Calculated properties

## Janus SnSSe (P3m1, no. 156), 2D form, 3 monolayers
r2SCAN+rVV10 results
remark: doubtful
ionization potential: 6.66 eV